First-principles data

When CrB-type TaB (strained +4.5% in shear between [100] and [010]) is calculated with revTPSS, the mean density of states in a window of roughly ±0.2 eV centred on EF is 0.207 states/eV per atom and the average Fermi velocity is 6.638 10⁵ m/s.
We ran r2SCAN on LuCuSn [P63/mmc] and found that its mean density of states in a window of roughly ±0.2 eV centred on EF is 0.299 states/eV per atom.
When NbMoN2 [Pnnm] is calculated with r2SCAN, the mean density of states in a window of roughly ±0.2 eV centred on EF is 0.444 states/eV per atom.
When ZrSeTe [C2/m] is calculated with LDA, the mean density of states in a window of roughly ±0.2 eV centred on EF is 0.167 states/eV per atom.
When Zn3GeAl [P63mc] is calculated with HSEsol (remark: doubtful: the k-mesh, or the interpolation on it, may be too coarse), the mean density of states in a window of roughly ±0.2 eV centred on EF is 0.300 states/eV per atom.
We ran BEEF-vdW on ZrTe2 [R-3m] ((0001)-plane biaxial strain: +1%) and found that its mean density of states in a window of roughly ±0.2 eV centred on EF is 0.279 states/eV per atom, its average Fermi velocity is 3.958 10⁵ m/s, its strain energy is 0.946 meV/atom and its mean in-plane normal stress in the tension-positive convention is 0.603 GPa.
When VPd2Au [P4/mmm] is calculated with LDA+SOC, the mean density of states in a window of roughly ±0.2 eV centred on EF is 0.839 states/eV per atom and the average Fermi velocity is 4.187 10⁵ m/s.
When NbAg3 [P4/nmm] is calculated with HSE06, the mean density of states in a window of roughly ±0.2 eV centred on EF is 0.433 states/eV per atom.
When BaCd3Te4 [Cmmm] is calculated with PBEsol, the mean density of states in a window of roughly ±0.2 eV centred on EF is 0.532 states/eV per atom.
We ran HSE06+D3(BJ) on HfMoS3Te [P3m1] (under 1 GPa pressure) and found that its mean density of states in a window of roughly ±0.2 eV centred on EF is 0.493 states/eV per atom.
When Y3Ir2Zn [P4/mmm] is calculated with PBEsol (remark: doubtful), the mean density of states in a window of roughly ±0.2 eV centred on EF is 0.564 states/eV per atom.
We ran LDA on ordered GeS1.5Te0.5 [P3m1] (lattice parameters set to Hf2S3Te values) and found that its mean density of states in a window of roughly ±0.2 eV centred on EF is 0.360 states/eV per atom.
We ran optB88-vdW on Sn2S3Te [Pm] (on the lattice of W2S3Te) and found that its mean density of states in a window of roughly ±0.2 eV centred on EF is 0.384 states/eV per atom.
We ran r2SCAN+SOC on ZnSnBi2 [I-42d] (uniaxial [001] strain of +0.75%) and found that its mean density of states in a window of roughly ±0.2 eV centred on EF is 0.115 states/eV per atom, its strain energy is 0.204 meV/atom and its uniaxial stress (tension positive) is 0.245 GPa.
We ran HSE06 on SrAg4Sb2 [R-3m] and found that its mean density of states in a window of roughly ±0.2 eV centred on EF is 0.096 states/eV per atom.
We ran r2SCAN+rVV10+SOC on Pb2Ge3C [Cm] (under 4 GPa pressure) and found that its mean density of states in a window of roughly ±0.2 eV centred on EF is 0.089 states/eV per atom.